DFT results

When FePtNi [P3m1] (-2% biaxial strain in the (0001) plane) is calculated with EAM (force field), the volume is 11.8 Å³ per atom.